formula & case & theory & remark & thermochemical threshold energy at 0 K [eV] \\
\hline
gas-phase dissociative ionization e⁻ + Rh(acac)2 → Rh(acac)⁺ + acac + 2 e⁻ & acac: acetylacetonato & PBE0-D3(BJ)//ωB97X-D3(BJ) & not checked against measurements & 10.85 \\
gas-phase dissociative electron attachment e⁻ + i-C4H10 → tBu⁻ + H & parent molecule: isobutane & CCSD(T)//ωB97X-D3(BJ) & not checked against measurements & 4.11 \\
gas-phase dissociative electron attachment e⁻ + PhNO2 → C6H4NO2⁻ (SMILES O=[N+]([O-])c1[c]cccc1) + H & parent molecule: nitrobenzene & ωB97M-V//ωB97X-D3(BJ) & not checked against measurements & 2.83 \\
reaction SiHF$_{2}$I(g) + e⁻ → SiHFI⁻(g) + F(g) & - & CCSD(T)//ωB97X-D3(BJ) & not checked against measurements & 4.33 \\